With LDA, we obtain for H2Mn2O3 in P-3m1 (remark: not the ground state) a max. atomic spin moment m_s of 4.263 Bohr magnetons.

Calculations on monoclinic MoKRbCl4Br2 in #5 ([001] axis strained uniaxially by +2.4%) with r²SCAN yield a max. atomic spin moment m_s of 1.501 Bohr magnetons, an energy relative to the unstrained structure of 0.810 meV/atom and a uniaxial stress σ (positive in tension) of 0.354 GPa.

With HSE06, we obtain for orthorhombic MnCu2SbS4 in #42 (ferromagnetic alignment) a max. atomic spin moment m_s of 4.233 Bohr magnetons.

Calculations on monoclinic CuCa2F8 in #12 ((010) in-plane biaxial strain of +3%, no out-of-plane cell relaxation) with PBEsol yield a max. atomic spin moment m_s of 0.495 Bohr magnetons, an energy relative to the unstrained structure of 10.36 meV/atom and a mean in-plane stress (negative in compression) of 4.693 GPa.